Simulation summary

When UBi2O6 [P-3m1] is calculated with r2SCAN, the enthalpy of formation is -2.17 eV atom⁻¹.